Calculated properties

* TiAu$_2$Al, (110)-oriented slab, thickness ≈ 9 Å, Ga substituted for the outermost Al: DFT (PBEsol) electronic density of states near the Fermi level (within about 0.2 eV) 0.674 states/eV per atom, spin polarization P close to the Fermi level 19.65 %, maximum spin magnetic moment on a single atom 0.749 μ_B
* ZrSHBr, neutral antisite S on the Br sublattice (SBr) in a sheet, 48-atom supercell: HSE06 hybrid DFT total spin moment per cell 1 μ_B, maximum spin magnetic moment on a single atom 0.057 μ_B
* Co$_4$PdSe$_8$ (I$\bar{4}$m2), neutral Se vacancy (VSe) (4-fold site), 26-atom supercell: DFT-LDA electronic density of states near the Fermi level (within about 0.4 eV) 0.719 states/eV per atom
* LiSc$_2$NbO$_6$ (R3), neutral Sc vacancy (VSc) (site 2 of 2), 40-atom host supercell, chemical potentials taken from the elemental phases: WC (remark: doubtful: it includes the strain energy of another functional's geometry) E$_f$ 13.8 eV
* Pb8Se3Te2S3 (P2/m): vdW-DF3-opt1 (remark: doubtful: it includes the strain energy of another functional's geometry) formation enthalpy -0.5 eV per atom
* Y2Nb2C3 (C2/m): HSE06 hybrid DFT (remark: doubtful: it includes the strain energy of another functional's geometry) formation enthalpy -0.6 eV per atom
* VIrAl2 (Fm-3m), Pt substituting for Ir, 1 in 8: DFT (PBEsol) electronic density of states near the Fermi level (within about 0.4 eV) 0.558 states/eV per atom, spin polarization P close to the Fermi level 63.41 %, total spin moment per cell 21.36 μ_B, maximum spin magnetic moment on a single atom 2.053 μ_B
* La$_3$Pt$_2$NiZnSn$_2$ (Amm2): HSEsol calculated bandgap 0.0 eV
* CsPdBr$_3$ (C2/m): HSE12+SOC calculated bandgap 3.1 eV
* NiAuSn$_2$(100) surface (Pmmn), 3.8-Å-thick slab: DFT (PBEsol) electronic density of states near the Fermi level (within about 0.2 eV) 0.680 states/eV per atom
* Cs2AgAuCl6 (I4/mmm), Te substituting for Cl (next to 1 Ag), 1 in 24: DFT (PBEsol) total spin moment per cell 1 μ_B, maximum spin magnetic moment on a single atom 0.458 μ_B
* RuRhCo (I4mm), (100) surface, 9.2 Å film: DFT (PBEsol) electronic density of states near the Fermi level (within about 0.2 eV) 1.425 states/eV per atom, spin polarization P close to the Fermi level -7.67 %, maximum spin magnetic moment on a single atom 1.728 μ_B
* Mg6TiO8 (Fm-3m), Na substituting for Mg, 1 in 24: r2SCAN meta-GGA substitution energy 4.6 eV
* LiC6 (P6/mmm), (10-10) surface, 7.5 Å film: DFT-LDA electronic density of states near the Fermi level (within about 0.2 eV) 0.320 states/eV per atom
* VWMo$_2$Si$_8$(010) surface (Cmm2), 11.7-Å-thick slab: MGGAC electronic density of states near the Fermi level (within about 0.2 eV) 0.450 states/eV per atom
* Fe$_5$Ir(110) surface (P4/mmm), 7.9-Å-thick slab: HISS (remark: doubtful: it includes the strain energy of another functional's geometry) surface energy 2.2 J/m^2
* Cs$_2$AgNbS$_4$(010) surface (Fddd), 10.6-Å-thick slab: DFT (PBEsol) calculated smallest valence-to-conduction band gap at the same k-point 1.501 eV
* Sr$_5$LuO$_{12}$ (Pm), large pair separation: DFT (PBEsol) calculated widest band gap in the vicinity of the Fermi level 2.610 eV, calculated energy gap between occupied and unoccupied states 2.610 eV
* TiSi$_2$NbC$_4$ (P3m1), neutral C vacancy (VC) (next to 3 Si and 1 Ti), 32-atom host supercell, chemical potentials taken from the elemental phases: r2SCAN+rVV10 E$_f$ 2.5 eV
* CoNi$_2$Ga$_6$ (P$\bar{3}$m1): HSEsol electronic density of states near the Fermi level (within about 0.4 eV) 0.368 states/eV per atom
* CaMg$_5$Ga$_2$(010) surface (Immm), 12.6-Å-thick slab: BLYP (remark: doubtful) electronic density of states near the Fermi level (within about 0.2 eV) 0.411 states/eV per atom
* HfNbO4 (P-421m), F substituting for O (next to 2 Hf and 1 Nb), 1 in 16: DFT (PBEsol) substitution energy 0.6 eV
* VRh(101) surface (P4/mmm), 8.7-Å-thick slab: r2SCAN+rVV10 electronic density of states near the Fermi level (within about 0.2 eV) 1.113 states/eV per atom
* Sc4Ru3Si, (110) film, about 9 Å thick (on the ordered crystal's own axes), with Ni for the outermost Ru: r2SCAN meta-GGA work function 3.9 eV